First-principles data

* Lu2YLa3O9 (P3m1), (10-10) biaxial strain, ε∥ = -3%, ε⊥ = 0: DFT-r2SCAN (remark: doubtful) hole mass (harmonic mean over directions) 3.592 m_e
* Pb7Se3Te4 (R-3m): vdW-DF2 (remark: doubtful) hole mass (harmonic mean over directions) 0.129 m_e
* Li2O (Pnma), (100) in-plane biaxial strain of +3%: WC hole mass (harmonic mean over directions) 1.536 m_e
* V2O5 (Pbam), +4.5% shear deformation between [010] and [001]: DFT-PBEsol (remark: doubtful: it relaxed to a cell whose proportions differ from the given one's by over 8%) hole mass (harmonic mean over directions) 2.681 m_e, energy relative to the unstrained cell 2.647 meV/atom, shear stress 1.351 GPa